DFT results

crystal & space group & functional & compression modulus [GPa] \\
\hline
AlSiPo & R-3m & r2SCAN & 24 \\